compound	case	method	remark	result
bixbyite In2O3	V_In–Mo_In, S = 1/2 center of charge +1 and roughly C1 symmetry, on one In site coordinated by 6 O at 2.18 Å on average and another by 6 O at 2.19 Å on average	PBEsol on HSE06 geometries	this charge is never the stable one	net spin on all the In atoms -0.02 electrons; net spin on all the Mo atoms 0.00 electrons; net spin on all the O atoms 1.02 electrons
InP	V_P–Sn_In, net charge +1, electron spin 1/2, roughly Cs local symmetry	DD-PBE0 on HSE06 geometries	this charge is never the stable one	net spin on all the In atoms 0.49 electrons; net spin on all the P atoms 0.40 electrons; net spin on all the Sn atoms 0.11 electrons